Calculated properties

hybrid DFT (HSE06) run on interstitial hydrogen near the SiO2/Ge(001) heterointerface, depth 1.0 Å in amorphous SiO2 measured from interface 2, 1 O bonds in the +1 charge state, 1 Ge bonds in the -1 charge state, EF at VBM(Ge), chemical potential from isolated H2 (remark: one site in one model; not checked against measurements) finished: E_f (q = +1) = 0.26 eV
r²SCAN+rVV10//rev-vdW-DF2 run on cyclo[C(CH3)(Si)CHCHCHCH] on the Sc/Si-terminated ScSi(010) surface (c < a < b setting) (remark: the same calculation in rev-vdW-DF2 missed its lab check; some starts fell apart, so it may be short-lived) finished: E_f [CH4(g)/SiH4(g)/H2(g) reference] = 6.16 eV
r²SCAN+rVV10//rev-vdW-DF2 run on CH2OH(ads) on Br-precovered Mo(321) with an Br areal density of 6.3 × 10^14 cm⁻², in-plane cell area 1.11 nm² (remark: the same calculation in rev-vdW-DF2 missed its lab check on clean surfaces; the layer rearranges into a higher form than its reference, and a lower one may exist) finished: E_f [CH4(g)/H2O(g)/H2(g) reference] = 1.11 eV, change in adsorbate binding energy from the clean surface (positive = weakened, negative = strengthened) = 0.87 eV
DFT (r2SCAN) run on interstitial O in amorphous In-Ga-Zn oxide (In:Ga:Zn = 4:1:1), at a site where it rests at charge 0 as a peroxide ion, with O bonded to In at 2.15 Å, In at 2.37 Å, and O bonded to In at 2.15 Å, In at 2.28 Å, In at 2.38 Å, Fermi level at the conduction band minimum, against ½O2 (remark: a learned potential made the glass; not checked against measurements, and a related check on crystals missed; a single hole may be bound too weakly; one site in one model; includes a lasting rearrangement of the glass) finished: E_f (q = -1) = 0.11 eV
HISS run on a Ga vacancy near the interface of HfO2 on GaN(0001), 6.1 Å into the GaN from interface 1, the Ga face, (0001), of GaN against HfO2, at a site bonded to 4 N, Fermi level at the VBM of GaN, against α-Ga (remark: one site in one model; a hybrid's energy for a metal is a doubtful reference; not checked against measurements) finished: E_f (q = 0) = 7.96 eV, E_f (q = -1) = 9.76 eV, E_f (q = -2) = 11.98 eV
hybrid DFT (HSE06) run on O vacancy near the interface of HfO2/SiO2 on Si(001) (model 2), 0.1 Å into the amorphous SiO2 from interface 3, the second interface of SiO2 with HfO2, at a site bonded to 1 Hf + 1 Si, Fermi level at the VBM of Si, against O2 molecules (remark: one site in one model; not checked against measurements) finished: E_f (q = 0) = 5.72 eV
rev-vdW-DF2 run on Al(CH3CH(CH2)CH3)3Cl adsorbed on Al/Cu-terminated η2-CuAl(001) (axes b < c < a) (remark: this method missed its lab check) finished: ΔE_form (ref. Al(s), CH4(g), HCl(g), H2(g)) = 4.57 eV
rev-vdW-DF2 run on SiHI2 adsorbed on Si-terminated Mo3Si(110) precovered with 3.7 PF3 per nm², 1.35 nm² cell (remark: this method missed its lab check on clean surfaces; the layer rearranges into a higher form than its reference, and a lower one may exist; an adsorbed state may be short-lived) finished: E_f [HI(g)/SiH4(g)/H2(g) reference] = -2.48 eV, change in adsorbate binding energy from the clean surface (positive = weakened, negative = strengthened) = 0.85 eV
r²SCAN+rVV10//rev-vdW-DF2 run on CH3CHOH on the Ru(0001) surface at a trimethylenemethane precoverage of 2.9 nm⁻², 1.02 nm² cell, tmm: trimethylenemethane (remark: the same calculation in rev-vdW-DF2 missed its lab check on clean surfaces) finished: E_f [CH4(g)/H2O(g)/H2(g) reference] = 2.23 eV, change in adsorbate binding energy from the clean surface (positive = weakened, negative = strengthened) = 0.99 eV
r²SCAN+rVV10//rev-vdW-DF2 run on Al(CH3CH(CH2)CH3)(Me-amd) adsorbed on Al-terminated NiAl(100), Me-amd: N,N'-dimethylacetamidinate (remark: the same calculation in rev-vdW-DF2 missed its lab check) finished: ΔE_form (ref. Al(s), CH4(g), NH3(g), H2(g)) = 3.68 eV
hybrid DFT (HSE06) run on Si vacancy near the interface between SiO2 and relaxed Si0.5Ge0.5(001), 1.8 Å into the Si0.5Ge0.5 from interface 2, at a site bonded to 1 Ge + 1 O + 2 Si, Fermi level at the VBM of Si0.5Ge0.5, against Si (remark: one site in one model; not converged with the cell's size; not checked against measurements) finished: E_f (q = 0) = 2.76 eV, E_f (q = -1) = 3.01 eV
optB86b-vdW on r²SCAN geometries run on RuAl (space group Pm-3m, no. 221), neutral Ru vacancy (remark: not checked against measurements) finished: defect formation energy with the Ru chemical potential set to bulk Ru = 1.69 eV
DFT (r2SCAN) run on interstitial-type H defect near the interface of an orthorhombic Hf0.5Zr0.5O2(100) layer on non-crystalline Al2O3, 5.4 Å into the amorphous Al2O3 from interface 2, bonded to 1 O at charge +1, bonded to 2 Al at charge -1, Fermi level at the VBM of orthorhombic Hf0.5Zr0.5O2, against H2 molecules (remark: one site in one model; its depth differs with its charge; not checked against measurements) finished: E_f (q = -1) = 4.12 eV
rev-vdW-DF2 run on Hf(CpH)(NH2)Cp adsorbed on Hf/N-terminated HfN(100) (remark: this method missed its lab check) finished: ΔE_form (ref. Hf(s), CH4(g), NH3(g), H2(g)) = 7.33 eV
r²SCAN+rVV10//rev-vdW-DF2 run on adsorbed CH3C(O)CC(CH3)O on RhAl(110) (mixed Al/Rh termination, O precoverage 5.9 nm⁻²), in-plane cell area 1.01 nm² (remark: the same calculation in rev-vdW-DF2 missed its lab check on clean surfaces; the surface itself rearranges) finished: E_f [CH4(g)/H2O(g)/H2(g) reference] = 4.97 eV, change in adsorbate binding energy from the clean surface (positive = weakened, negative = strengthened) = 0.05 eV
DFT (r2SCAN) run on interface-adjacent O vacancy for o-HfO2(100) on a-SiO2, 0.3 Å into the orthorhombic HfO2 from interface 2, at a site bonded to 2 Hf + 1 Si, Fermi level at the VBM of orthorhombic HfO2, against O2 molecules (remark: one site in one model; a nearby site is lower; a lower state of another sort isn't counted; not checked against measurements) finished: E_f (q = +1) = 4.00 eV
HISS run on Ga on Si's site near the interface of Si3N4 on the polar faces of Al0.25Ga0.75N, 1.9 Å into the amorphous Si3N4 from interface 1, the metal face, (0001), of Al0.25Ga0.75N against Si3N4, at a site bonded to 4 N, Fermi level at the VBM of Al0.25Ga0.75N, against α-Ga and Si (remark: one site in one model; the defect moves or rebonds away from this site; a hybrid's energy for a metal is a doubtful reference; not checked against measurements) finished: E_f (q = 0) = 3.97 eV, E_f (q = -1) = 5.35 eV
RPBE//rev-vdW-DF2 run on OOH on Cp-precovered Ir(111) (1.9 Cp/nm²), in-plane cell area 1.61 nm² (remark: the same calculation in rev-vdW-DF2 missed its lab check on clean surfaces; an adsorbed state may be short-lived; the layer has a lower arrangement that the search missed) finished: formation energy (reference species: H2O(g), H2(g)) = 3.69 eV
optB88-vdW//rev-vdW-DF2 run on CoCl adsorbed on the mixed cobalt/silicon-terminated (100) face of CoSi already covered with 6.8 CH3 species per square nanometer, in-plane cell area 1.17 nm² (remark: the same calculation in rev-vdW-DF2 missed its lab check on clean surfaces; the layer rearranges into a higher form than its reference, and a lower one may exist) finished: formation energy, ΔE_form, using solid Co, HCl gas and H2 gas as references = -0.70 eV, change in adsorbate binding energy from the clean surface (positive = weakened, negative = strengthened) = 0.22 eV
hybrid DFT (HSE06) run on O interstitial in amorphous In-Ga-O (In:Ga = 1:2), site hosting a peroxo group at defect charge 0, each O bound to two Ga (1.91, 1.94 Å for one and 1.99, 2.03 Å for the other), Fermi level at the bottom of the conduction band, with respect to 1/2 O2 (remark: a learned potential made the glass; not checked against measurements, and a related check on crystals missed; a single hole may be bound too weakly; one site in one model; includes a lasting rearrangement of the glass) finished: E_f (q = -1) = 0.37 eV
rev-vdW-DF2 run on CH2CHCH2 on Si-terminated NiSi2(111) with a preadsorbed CH3 density of 5.2 × 10¹⁴ cm⁻², in-plane cell area 1.15 nm² (remark: this method missed its lab check on clean surfaces) finished: formation energy (reference species: CH4(g), H2(g)) = 2.64 eV, change in adsorbate binding energy from the clean surface (positive = weakened, negative = strengthened) = 0.45 eV
rev-vdW-DF2 run on atomic Si adsorbed on Ni/Si-terminated NiSi(111) precovered with 2.6 Si per nm², in-plane cell area 1.16 nm² (remark: this method missed its lab check on clean surfaces) finished: formation energy (reference species: SiH4(g), H2(g)) = 0.12 eV, change in adsorbate binding energy from the clean surface (positive = weakened, negative = strengthened) = 0.81 eV
HISS run on N substituting for O near the interface of Al2O3 on Al0.25Ga0.75N(0001), 1.0 Å into the amorphous Al2O3 from interface 1, the Ga face, (0001), of Al0.25Ga0.75N against Al2O3, at a site bonded to 2 Al + 1 Ga, Fermi level at the VBM of Al0.25Ga0.75N, against N2 molecules and O2 molecules (remark: one site in one model; not checked against measurements) finished: E_f (q = 0) = 4.79 eV, E_f (q = -1) = 7.77 eV
HISS run on C_i near the a-HfO2/a-InGaZn4O7 interface, 1.1 Å into the amorphous InGaZn4O7 from interface 2, bonded to 3 O at charge +4, bonded to 1 In + 2 O at charge 0, Fermi level at the VBM of amorphous InGaZn4O7, against graphite (remark: one site in one model; its depth differs with its charge; not checked against measurements) finished: E_f (q = +3) = -6.75 eV, E_f (q = +2) = -4.14 eV